Computed values

LaAuGa (space group Imm2, #44) was studied in DFT-r2SCAN, where its 450 nm reflectance equals 52 %, its 550 nm reflectance equals 52 %, its 633 nm reflectance equals 54 % and its 650 nm reflectance equals 53 %.
Within r2SCAN+rVV10, C13H8N2O5 (space group Fdd2, #43) is found to have an average atomic basin volume of carbon from Bader analysis of 10.1 Å³, an average atomic basin volume of hydrogen from Bader analysis of 5.8 Å³, an average atomic basin volume of oxygen from Bader analysis of 16.8 Å³ and an average atomic basin volume of nitrogen from Bader analysis of 7.1 Å³.
clinoatacamite (Cu2(OH)3Cl) was studied in DFT-r2SCAN, where its minimum oxygen–hydrogen bond distance d_min equals 0.97 Å, its minimum copper–oxygen bond distance d_min equals 1.92 Å and its minimum hydrogen–chlorine bond distance d_min equals 2.05 Å.
Within r2SCAN+rVV10, C7H14N4OS (space group P-1, #2) is found to have a m*_DOS (electrons) of 5.5 m_0, a N_C (300 K) of 3.3e+20 cm^-3, an energy difference between the first and second conduction bands of 0.02 eV, a valence-band hole effective mass of 43 m_0, a valence-band density-of-states effective mass of 17 m_0 and an effective valence band density of states (300 K) of 1.7e+21 cm^-3.
Within DFT-r2SCAN, W2NiPt8 (space group C2/m, #12) is found to have a calculated SOC-corrected band gap of 0.00 eV.
C40H32N2O2 (space group C2, #5) was studied in r2SCAN+rVV10, where its minimum hydrogen–oxygen bond distance d_min equals 1.01 Å, its minimum carbon–hydrogen bond distance d_min equals 1.08 Å, its minimum carbon–nitrogen bond distance d_min equals 1.32 Å, its minimum carbon–oxygen bond distance d_min equals 1.35 Å and its C–C nearest-neighbor distance equals 1.37 Å.
Rh4InAs3 (space group Imm2, #44) was studied in DFT-r2SCAN, where its partial DOS of Rh 4d states at E_F per eV and Rh atom equals 0.28, its partial DOS of In 5s states at E_F per eV and In atom equals 0.023, its partial DOS of In 5p states at E_F per eV and In atom equals 0.098, its partial DOS of As 4s states at E_F per eV and As atom equals 0.029 and its partial DOS of As 4p states at E_F per eV and As atom equals 0.17.
CdV2O2F8 (space group P-1, #2) was studied in r2SCAN + SOC, where its hole-band spin splitting equals 0.00 meV, its linear spin-splitting coefficient for holes equals 0.00 eV Å, its conduction-electron spin splitting equals 0.00 meV and its conduction-band spin-splitting coefficient α equals 0.00 eV Å.